Simulation summary

Compound & Case & Theory & Contribution of oxygen 2p atomic orbitals to the molecular orbital that loses an electron on vertical ionization [%] & Contribution of carbon 2p atomic orbitals to the molecular orbital that loses an electron on vertical ionization [%] & Contribution of chlorine 3p atomic orbitals to the molecular orbital that loses an electron on vertical ionization [%] & Contribution of antimony 5p atomic orbitals to the molecular orbital that loses an electron on vertical ionization [%] & Contribution of antimony 5s atomic orbitals to the molecular orbital that loses an electron on vertical ionization [%] & Root-mean-square orbital radius r$_{rms}$ of the electron removed by vertical ionization [Å] \\
\hline
gaseous SbCl2(OtBu) & name: (tert-butoxo)dichloroantimony & ωB97M-V//ωB97X-D3(BJ) & 42 & 19 & 17 & 9 & 6 & 2.2 \\